La(0001) [P6$_3$/mmc]/AgInTe$_2$(001) [I$\bar{4}$2d] junction by r2SCAN+rVV10 → minimum interfacial distance 3.04 Å, interfacial dipole -1.70 eV
Ni$_2$Si(100) [Pnma]/Sb$_2$Se$_3$(101) [Pnma] junction by r2SCAN+rVV10 → minimum interfacial distance 2.26 Å, interfacial dipole -0.599 eV